orthorhombic ordered Cd$_{0.4}$Zn$_{0.6}$S$_{0.8}$Se$_{0.2}$ (space group Imm2), (100) surface, 5.9 Å thick layer by HSE06 → surface energy γ 0.44 J/m2
trigonal Ti$_3$Pd$_4$In$_2$ (space group P$\bar{3}$m1) by WC → density of states within about 0.2 eV of the Fermi energy 0.841 states/eV per atom, spin polarisation of the electronic states near the Fermi level 11.44 %, maximum spin magnetic moment on a single atom 0.336 μ_B
monoclinic GaAl$_4$B$_3$P$_8$ (space group Cm), neutral P monovacancy (V$_\text{P}$) (site 1 of 6), 32-atom host supercell, chemical potentials taken from the elemental phases by MACE-MPA-0+D3(BJ) (machine-learned potential) → E$_{form}$ 1.42 eV
tetragonal Y$_5$ScAl$_4$ (space group P4/mmm), (110) surface, 5.0 Å thick layer by WC (remark: doubtful) → density of states within about 0.2 eV of the Fermi energy 1.070 states/eV per atom
TaMo6 (space group R-3), Zr substituting for Ta, 1 in 5 by r²SCAN+rVV10+SOC → density of states within about 0.4 eV of the Fermi energy 0.515 states/eV per atom
tetragonal Ba$_8$AgAs$_5$ (space group I$\bar{4}$), neutral Ag antisite on the As site (Ag$_\text{As}$) (site 1 of 2), 28-atom supercell by PBEsol (remark: doubtful: the moment doesn't fit the electron count, so bands are partly filled on this k-mesh) → net magnetic moment of the simulation cell (spin only) 1.111 μ_B, maximum spin magnetic moment on a single atom 0.070 μ_B
cubic VMo (space group Fd$\bar{3}$m), neutral Mo monovacancy (v$_\text{Mo}$), 32-atom supercell by vdW-DF3-opt2 → density of states within about 0.4 eV of the Fermi energy 1.004 states/eV per atom
orthorhombic NbPtSi (space group Pnma), (110) surface, 8.2 Å thick layer by HSE06 → calculated band gap 0.00 eV
D019 Fe$_3$Sn by r²SCAN+rVV10 → density of states within about 0.4 eV of the Fermi energy 0.542 states/eV per atom, spin polarisation of the electronic states near the Fermi level -31.19 %, maximum spin magnetic moment on a single atom 2.795 μ_B [lab value: ordered moment 2.27 μB (D0_19, for Fe, 77 K)]
monoclinic Y$_3$GaAl$_3$N$_7$ (space group Cm) by r2SCAN (remark: doubtful) → directional harmonic mean hole mass ⟨1/m$_h$*⟩⁻¹ 3.114 mₑ
rhombohedral TaS$_2$ (tantalum disulfide) (space group R$\bar{3}$m), Sc dopant on a Ta site (Sc$_\text{Ta}$), 25% Sc doping by vdW-DF3-opt1 → density of states within about 0.4 eV of the Fermi energy 0.313 states/eV per atom
tetragonal Ti$_3$Sb (space group I4/mcm), (100) surface, 10.4 Å thick layer by LDA → work function φ 4.20 eV
LaScNiS3 (space group P21/m), neutral Ni vacancy, 24-atom cell, from the pure elements by r2SCAN → E$_{form}$ -0.19 eV
orthorhombic In$_6$P$_2$AsSb$_3$ (space group Pmm2), neutral As antisite on the P site (As$_\text{P}$) (site 2 of 2), 24-atom supercell by HSE06 → calculated largest spacing between adjacent energy levels near the Fermi level 0.310 eV, calculated electronic gap between occupied and empty levels 0.310 eV
tetragonal Ba$_2$Pt$_2$InPbGe$_4$ (space group P4mm) by PBEsol → mean atomic volume 23.3 Å³/atom
cubic Ta$_{15}$Ru (space group Pm$\bar{3}$m), neutral Ta monovacancy (V$_\text{Ta}$) (site 4 of 4), ruthenium-rich, 32 atoms/cell by PET-OMAD-S (machine-learned potential) → E$_{form}$ 3.08 eV
zeta-Fe2N-type ditungsten carbide, Si dopant on a C site (Si$_\text{C}$), substitution level 1/8 by r2SCAN → energy of substitution 3.68 eV
Zn5STe4 (space group Imm2) by MACE-MPA-0 (machine-learned potential) → G$_H$ 21.72 GPa, E$_{VRH}$ 56.33 GPa, VRH Poisson's ratio 0.296, v$_L$ (polycrystal) 3.798 km/s, transverse acoustic velocity v$_T$ in polycrystalline form 2.043 km/s, elastic-constant Debye temperature T$_D$ 224.3 K
orthorhombic LaNiGe$_2$ (space group Cmcm), (001) surface, 8.4 Å thick layer by r²SCAN+rVV10 → work function φ 3.91 eV
ordered MoSe$_{0.5}$Te$_{1.5}$, 2D sheet by PBEsol → a-axis length 3.325 Å, cell parameter along the b axis 6.278 Å, vertical height h between the lowest and highest atoms 3.901 Å
monoclinic CaZnP (space group C2/m), (110) surface, 3.7 Å thick layer by BEEF-vdW → calculated minimum direct energy gap 0.855 eV
monoclinic Zr$_3$N$_2$ (space group C2/m) by LDA → density of states within about 0.4 eV of the Fermi energy 0.442 states/eV per atom
HfPtCuIn (space group F-43m), neutral B interstitial, 32-atom cell by LDA → density of states within about 0.4 eV of the Fermi energy 0.371 states/eV per atom
Ta2PtAl3 (space group P63/mmc), (10-10) surface, 13.4 Å film by r2SCAN → work function φ 4.11 eV
RuO2 (space group P42/mnm), N substituting for O, 1 in 16 by TPSS → density of states within about 0.4 eV of the Fermi energy 0.636 states/eV per atom
rhombohedral MnCo$_4$Ga$_3$ (space group R$\bar{3}$m), Al dopant on a Ga site (Al$_\text{Ga}$) (14-fold site), substitution level 1/12 by SevenNet-l3i5 (machine-learned potential) → energy of substitution -0.61 eV
Sc4PdIn3 (space group P4/mmm) by WC → formation enthalpy -0.61 eV atom⁻¹
monoclinic In$_5$N$_2$P$_3$ (space group Cm), (010) surface, 5.8 Å thick layer by HISS → CBM depth below vacuum 4.10 eV
orthorhombic TaWSe$_4$ (space group Pmma), 2D sheet, 2-layer-thick film by optB86b-vdW → density of states within about 0.2 eV of the Fermi energy 0.534 states/eV per atom
CrPd5P (space group P4/mmm), neutral Cr interstitial, 28-atom cell by PBEsol → density of states within about 0.4 eV of the Fermi energy 0.672 states/eV per atom, spin polarisation of the electronic states near the Fermi level 67.63 %, net magnetic moment of the simulation cell (spin only) 17.98 μ_B, maximum spin magnetic moment on a single atom 3.299 μ_B
Pt2Cu5Ge (space group Pbam), (100) surface, 10.5 Å film by r2SCAN → calculated band gap 0.00 eV
Mo$_2$GaC MAX phase, Zn dopant on a Ga site (Zn$_\text{Ga}$), substitution level 1/8 by vdW-DF3-opt2 (remark: doubtful: it includes the strain energy of another functional's geometry) → energy of substitution 0.35 eV